{"compound": "hydroxylated (101) surface of α-cristobalite SiO2, 4.9 OH nm⁻², all single silanols", "system": "reaction O-Cu(dmap)* + H2O → O-Cu(OH)* + Hdmap (co-reactant's ligand exchange; following O-H* + Cu(dmap)2 → O-Cu(dmap)* + Hdmap; the grafted Cu is bonded to one O and one OH of the surface; dmap = 1-dimethylamino-2-propoxo), slab model with a 1.63 nm² lateral cell", "method": "rev-vdW-DF2//r2SCAN+rVV10", "remark": "r2SCAN+rVV10 missed its lab check on barriers; the reference surface relaxed to a lower form", "activation barrier from the adsorbed state [eV]": 0.91, "saddle-point energy relative to the separated reactants [eV]": 0.21, "Eb,rev referenced to the adsorbed products [eV]": 0.36, "effective energy barrier including the desorption step (largest climb from any state to any later state) [eV]": 2.03}